First-principles data

BrCd2Cs2I5 (No. 139) by WC (remark: doubtful: it includes the strain energy of another functional's geometry) => energy of mixing from CsCdBr3 and CsCdI3 in the Pm-3m structure 4.993 meV/atom
Br2CdCsI (No. 123) by DFT-LDA (remark: doubtful: the cell and its end members may not have kept one structure) => energy of mixing from CsCdBr3 and CsCdI3 in the Pm-3m structure 10.09 meV/atom